HfZr3O8 [Pmm2], Y substituting for Zr (site 2 of 2), 1 in 6 by optB88-vdW (remark: doubtful: the moment doesn't fit the electron count, so bands are partly filled on this k-mesh) -> cell spin magnetic moment 0.656 μB, maximum atom-resolved spin moment 0.072 μB
Mg₂ZnO₃ [Immm], neutral V_Mg, 30-atom simulation cell by PBE (remark: doubtful: the moment doesn't fit the electron count, so bands are partly filled on this k-mesh) -> cell spin magnetic moment 0.973 μB, maximum atom-resolved spin moment 0.099 μB
InAl₃Ga₂N₆ [Cm], Zn_In, sublattice concentration 1/4 by PBEsol -> cell spin magnetic moment 0.947 μB, maximum atom-resolved spin moment 0.195 μB
InGaZnO₄ (IGZO) [R3m], Pb_Ga, sublattice concentration 1/4 by PBEsol (remark: doubtful) -> cell spin magnetic moment 0.017 μB, maximum atom-resolved spin moment 0.003 μB
cubic strontium fluoride [Fm3̄m], neutral V_Sr, 24-atom simulation cell by mBJ -> cell spin magnetic moment 2 μB, maximum atom-resolved spin moment 0.250 μB
CdSnF₆ [R3̄], In_Cd, sublattice concentration 1/4 by revTPSS (remark: doubtful) -> cell spin magnetic moment 0.000 μB, maximum atom-resolved spin moment 0.000 μB
LiAg3I4 [P-43m], Cd substituting for Li, 1 in 4 by HSE03 (remark: doubtful) -> cell spin magnetic moment 1 μB
Rb₂ClI [P4/mmm], Se_Cl, sublattice concentration 1/8 by PBEsol -> cell spin magnetic moment 1 μB
Sc₂InN₃ [I4/mmm], neutral V_In, 30-atom simulation cell by mBJ -> cell spin magnetic moment 3 μB, maximum atom-resolved spin moment 0.405 μB
GeSiN₂O [Cc], neutral Nᵢ, 30-atom simulation cell by PBE -> cell spin magnetic moment 1 μB, maximum atom-resolved spin moment 0.326 μB
zincblende tin carbide, B_Sn, 12.5% B-doped by PBE (remark: doubtful) -> cell spin magnetic moment 0.106 μB, maximum atom-resolved spin moment 0.005 μB
cotunnite-type barium hydride, La_Ba, sublattice concentration 1/8 by PBE0 (remark: doubtful) -> cell spin magnetic moment 0.250 μB, maximum atom-resolved spin moment 0.008 μB
GaScAl₂O₆ [R3], neutral V_Al (site 2 of 2), 40-atom simulation cell by PBE -> cell spin magnetic moment 3.001 μB, maximum atom-resolved spin moment 0.270 μB
Si (silicon), neutral V_Si, 54-atom simulation cell by WC (remark: doubtful) -> cell spin magnetic moment 0.238 μB, maximum atom-resolved spin moment 0.035 μB
GeSi₂N₄ [P2₁/m], C_N (site 2 of 4), 6.25% C-doped by optB86b-vdW -> cell spin magnetic moment 1 μB, maximum atom-resolved spin moment 0.347 μB
BN [P-6m2], C substituting for N (site 1 of 2), 4.17% C by LDA -> cell spin magnetic moment 1 μB, maximum atom-resolved spin moment 0.554 μB
GeSi₃O₈ [C2], Al_Si (site 2 of 2), sublattice concentration 1/6 by PBEsol -> cell spin magnetic moment 0.999 μB, maximum atom-resolved spin moment 0.139 μB
B₃P₂As [I4̄m2], neutral V_B (next to 4 P), 30-atom simulation cell by AM05 (remark: doubtful) -> cell spin magnetic moment 0.428 μB, maximum atom-resolved spin moment 0.023 μB
Ag₂GaAlS₄ [I4̄], neutral Ag_S, 32-atom simulation cell by WC -> cell spin magnetic moment 0.999 μB, maximum atom-resolved spin moment 0.195 μB
Ga3AlAs4 [Amm2], neutral As interstitial, 32-atom cell by PBEsol (remark: doubtful) -> cell spin magnetic moment 0.333 μB, maximum atom-resolved spin moment 0.040 μB
hexagonal La2O3 [P-3m1], P substituting for O (6-fold site), under +1.5% of biaxial strain in the (0001) plane, 1 in 18 by PBE+D3(BJ) -> cell spin magnetic moment 1 μB, maximum atom-resolved spin moment 0.313 μB
ZrGe₅N₈ [R3̄m], neutral Nᵢ, 28-atom simulation cell by LDA (remark: doubtful) -> cell spin magnetic moment 0.249 μB, maximum atom-resolved spin moment 0.055 μB